First-principles data

RbKSr2I6 (R3), Te substituting for I (site 1 of 2), 1 in 18; PBEsol+SOC (remark: doubtful: the moment doesn't fit the electron count, so bands are partly filled on this k-mesh); total spin magnetic moment of the cell: 0.676 μ_B; maximum local spin moment: 0.263 μ_B; maximum absolute site-resolved orbital moment m<sub>orb</sub>: 0.090 μ_B
SnGeO<sub>2</sub> (No. 129), In substitutional on Sn, 1 out of 8; rVV10 (remark: doubtful: the moment doesn't fit the electron count, so bands are partly filled on this k-mesh); total spin magnetic moment of the cell: 0.777 μ_B; maximum local spin moment: 0.087 μ_B